Calculated properties

Crystal & System & Method & Remark & Isotropic ¹¹B hyperfine coupling constant [MHz] & Dipolar hyperfine coupling T of ¹¹B (A∥ = a_iso + 2T) [MHz] \\
\hline
c-BN & Mg–Mg defect pair (Mg_B–Mg_B), charge -1, spin 1/2, about C2v symmetry, nucleus: B with 4 N at 1.46 to 1.60 Å, 1.46 Å from the atom with the most spin, mean of 2 alike & r2SCAN on HSE06 geometries & in a test radical the isotropic part was over 25% off the all-electron value & -19.9 & 1.83 \\